First-principles data

| Crystal | Space group | System | Method | Remark | Relative decrease in lattice thermal conductivity κ_L at room temperature [%] | Δ(1/κ) at room temperature [m K/kW] |
|---|---|---|---|---|---|---|
| tetragonal rutile SnO2 | - | substitutional carbon impurity at the oxygen site, defect charge -1, spin moment 1 μ_B, n_def = 1×10²⁰ cm⁻³, scattering by free carriers excluded, direction-averaged | PBEsol (partly with r2SCAN force constants) + T-matrix and Boltzmann transport | the same calculation in r2SCAN missed its lab check on dopants that give free carriers; the defect's scattering is probably a little low; leaves out scattering by the defect's spin or reorientation | 10 | 2.9 |
| β-Ga2O3 | - | substitutional manganese impurity at the gallium site, octahedral Ga position, charge q = 0, spin moment 4 μ_B, defect density 1e20 cm⁻³, isotropic average | r2SCAN + T-matrix and Boltzmann transport | this method missed its lab check; leaves out scattering by the defect's spin or reorientation; probably a little high, from the phonon mesh | 7.8 | 4.5 |
| bixbyite In2O3 | Ia-3, cubic | substitutional manganese impurity at the indium site, C2-symmetric In site, charge +2, 2 unpaired electrons, free-carrier scattering excluded, 1×10²⁰ defects cm⁻³ | HSE06 (partly with r2SCAN force constants) + T-matrix and Boltzmann transport | the same calculation in r2SCAN missed its lab check on dopants that give free carriers; the defect's scattering is probably a little low; leaves out scattering by the defect's spin or reorientation | 19 | 19 |
| rutile GeO2 | - | oxygen monovacancy (V_O), direction-averaged, at a neutral defect density of 1e20 cm^-3 | PBEsol (partly with r2SCAN force constants) + T-matrix and Boltzmann transport | the same calculation in r2SCAN missed its lab check; a lower structure may have been missed; this charge state may not be the stable one | 32 | 10 |
| 4H-SiC | - | arsenic interstitial defect, 4H, q = +5, n_def = 1×10²⁰ cm⁻³, without phonon-carrier scattering, isotropic average | r2SCAN + T-matrix and Boltzmann transport | this method missed its lab check on dopants that give free carriers; the defect's scattering is probably a little low | 61 | 3.7 |
| ZnTe | - | substitutional germanium impurity at the zinc site, neutral charge state, defect density 1×10²⁰ cm⁻³ | r2SCAN + T-matrix and Boltzmann transport | this method missed its lab check | 59 | 80 |